Calculated properties

Within r2SCAN meta-GGA, the (11-21) face of La<sub>3</sub>Zn<sub>3</sub>Ge<sub>2</sub>SbO<sub>14</sub> (P3, #143) is found to have a surface formation energy of 1.07 J/m^2.
The (01-14) face of Cd<sub>3</sub>Te<sub>2</sub>S (P3m1, #156) was studied in r2SCAN meta-GGA, where its surface formation energy equals 0.27 J/m^2.
The (116) surface of CdBe4Te5 (I-4m2) was studied in r²SCAN+rVV10 (remark: perhaps lowered by a distortion), where its surface formation energy equals 0.58 J/m^2.
The (110) surface of Hg2SiF5 (Cm) was studied in r²SCAN+rVV10, where its surface formation energy equals 0.36 J/m^2.
Within r²SCAN+rVV10, the (1-10) face of NaAl<sub>6</sub>Sb<sub>7</sub>Te<sub>8</sub>Cl<sub>24</sub> (P1, #1) (remark: perhaps lowered by a distortion) is found to have a surface formation energy of 0.19 J/m^2.
The (103) face of CaBe2Ge2-type SrPd<sub>2</sub>Sb<sub>2</sub> was studied in r2SCAN meta-GGA, where its surface formation energy equals 0.71 J/m^2.
Within r²SCAN+rVV10, the (010) face of Sc<sub>4</sub>O (Cmce, #64) is found to have a surface formation energy of 1.45 J/m^2.
Within r²SCAN+rVV10, the (111) face of Au<sub>4</sub>InSb<sub>3</sub> (Cmmm, #65) is found to have a surface formation energy of 0.77 J/m^2.
The (001) face of CuGa<sub>2</sub>AsS<sub>2</sub> (I-4m2, #119) was studied in r2SCAN meta-GGA, where its surface formation energy equals 0.42 J/m^2.
Within r²SCAN+rVV10, the (120) face of Hg<sub>5</sub>Pb (Pmmn, #59) is found to have a surface formation energy of 0.47 J/m^2.
The (11-1) face of Cu<sub>2</sub>ZnSnTe<sub>2</sub>Se<sub>2</sub> (C2, #5) was studied in r²SCAN+rVV10, where its surface formation energy equals 0.54 J/m^2.
The (11-1) face of Cu<sub>2</sub>Al<sub>2</sub>Te<sub>3</sub>S (C2, #5) was studied in r²SCAN+rVV10, where its surface formation energy equals 0.54 J/m^2.
The (111) face of PaN (Fm-3m, #225) was studied in r2SCAN meta-GGA, where its surface formation energy equals 2.23 J/m^2.
Within r2SCAN meta-GGA, the (131) surface of MnPt5 (Cmmm) is found to have a surface formation energy of 1.74 J/m^2.
The (11-20) surface of CaBi3O6 (R-3) was studied in r2SCAN meta-GGA, where its surface formation energy equals 0.23 J/m^2.
Within r2SCAN meta-GGA, the (111) face of monoclinic CaGa<sub>2</sub>O<sub>4</sub> is found to have a surface formation energy of 1.25 J/m^2.
Within r²SCAN+rVV10, the (100) face of Si<sub>2</sub>BAs (I-42d, #122) is found to have a surface formation energy of 1.74 J/m^2.
The (311) face of ZrTiW<sub>4</sub> (F-43m, #216) was studied in r2SCAN meta-GGA, where its surface formation energy equals 3.09 J/m^2.
The (111) face of Zr<sub>4</sub>Zn<sub>2</sub>O (P4/mmm, #123) was studied in r2SCAN meta-GGA, where its surface formation energy equals 1.80 J/m^2.
The (101) face of CaPtAl<sub>6</sub> (P4/mmm, #123) was studied in r2SCAN meta-GGA, where its surface formation energy equals 1.15 J/m^2.
The (311) surface of In8Sb7As (F-43m) was studied in r2SCAN meta-GGA, where its surface formation energy equals 0.52 J/m^2.
Within r²SCAN+rVV10, the (100) face of Sc<sub>2</sub>Ni<sub>2</sub>In (P4/mbm, #127) (no spin) is found to have a surface formation energy of 1.80 J/m^2.
Within r2SCAN meta-GGA, the (02-21) face of BaGe<sub>4</sub>O<sub>9</sub> (P321, #150) is found to have a surface formation energy of 1.13 J/m^2.
The (001) face of Ti<sub>2</sub>Mo<sub>2</sub>C<sub>3</sub> (C2/m, #12) was studied in DFT (PBEsol), where its surface formation energy equals 2.80 J/m^2.